Calculated properties

r²SCAN+rVV10 run on α-cristobalite SiO2(101) with a single-silanol density of 4.9 nm⁻², band of the antisymmetric C-H stretch of CH3 bonded to N (the lower in wavenumber of 2 such; 6 modes per cell) at the reacting site after the step O-H* + HfCp(NMe2)3 → O-Hf(NMe2)3* + CpH, 1.6 nm² per periodic cell (remark: not checked against measurements; the product may have lower forms) finished: out-of-plane IR intensity per cell = 85 km/mol